First-principles data

We ran PBEsol+D3(BJ) on MgS (magnesium sulphide) (P63mc) (remark: doubtful: it includes the strain energy of another functional's geometry) and found that its formation energy is -1.49 eV/atom. Measurements on MgS (Fm-3m) find a formation enthalpy of -347 kJ/mol (298 K).

We ran GGA-PBE on MgO (F-43m) and found that its energy relative to the R-3m structure is 45.20 meV/atom.

When ordered In0.2Ga0.4Al0.4P (Imm2) is calculated with DFT-LDA, the lattice constant a is 3.887 Å, the lattice constant b is 3.891 Å, the lattice constant c is 27.53 Å, the density is 3.694 g/cm³, the mean distance to the nearest neighbour is 2.367 Å and the shortest distance from Al to its first shell of neighbours is 2.351 Å.

When SnZrSe4 (P-3m1) is calculated with rev-vdW-DF2 (remark: doubtful: the gap is so narrow that the bands may be inverted), the hole mass (harmonic mean over directions) is 0.505 m_e.

When AgCuAl2 (Pmm2) (+1.5% uniaxial strain along [001]) is calculated with EAM (force field) (remark: doubtful: it relaxed to a cell whose proportions differ from the given one's by over 8%), the energy relative to the unstrained cell is 1.233 meV/atom and the uniaxial stress, positive in tension is 1.668 GPa.

We ran PBE+U on GdCo4Al (P6/mmm) and found that its lattice constant a is 8.633 Å and its lattice constant c is 4.012 Å.

We ran GGA-PBE on HfReS2Se2 (P-6m2) and found that its density of states within about 0.2 eV of the Fermi level is 0.410 states/eV per atom.

We ran WC on NiCu (P-6m2) and found that its mean Fermi velocity is 3.505 10⁵ m/s and its largest spin moment on one atom is 0.000 μB.